Calculated properties

Calculations on Li2TaNbN4 (#12) with DFT-LDA yield an atomic volume of 10 Å³/atom.
Calculations on Zn3Sb2P4 (#215) with optB88-vdW yield an atomic volume of 25 Å³/atom.